TaV4Mo5 in P4/mmm, (101) surface, 9.0 Å film | r2SCAN+SOC | near-Fermi-level density of states (DOS, window half-width ≈ 0.2 eV) 0.860 states/eV per atom
Ta3NbMn2, (110)-oriented film, ≈9-Å-thick layer, film plane {110} in the underlying cubic frame, outermost Mn exchanged for Re | hybrid DFT (HSE06) | WF 4.80 eV
AsPTe3 in C2/m | PET-MAD-S 1.6+D3(BJ) (machine-learned potential) | mean atomic volume 26.9 Å3/atom
YZr5In6 in Immm, (001) surface, 20.0 Å film | DFT (r2SCAN) | WF 3.92 eV
Ti2VMo2 in R-3m, (0001) surface, 18.0 Å film | r2SCAN+SOC (remark: doubtful: it includes the strain energy of another functional's geometry) | surface energy σ 2.47 J/m2
InAl3P2As2 in Cm, (010)-oriented surface, d_slab = 4.0 Å | hybrid DFT (HSE06) | electron affinity (EA) 3.47 eV
ScCuOS in R-3m, (11-20)-oriented surface, d_slab = 9.0 Å | DFT (PBEsol) | VBM depth below vacuum 4.73 eV
In3GaTe4 in Cmmm, neutral Te_Ga, simulation box of 32 atoms | DFT (r2SCAN) | average displacement of first-nearest-neighbor atoms away from the defect site 0.107 Å | maximum host-atom displacement Δr_max 0.209 Å
ZrVO4 in C2/m, neutral Ar interstitial, 36-atom cell | DFT (r2SCAN) (remark: doubtful) | computed widest DOS gap near the Fermi level EF 1.784 eV
HfSi2O6 in C2/c, Sn_Si, Sn doping level: 12.5% | DD-r2SCANH | computed widest DOS gap near the Fermi level EF 8.358 eV | computed energy separation between the highest filled and lowest empty states 8.358 eV
AgIn5, (010) film, about 13 Å thick, with Cd for the outermost In | hybrid DFT (HSE06) | computed bandgap energy 0.00 eV
Ti3Cu2O in P4132, (001) surface, 10.0 Å film | DFT (r2SCAN) | surface energy σ 2.19 J/m2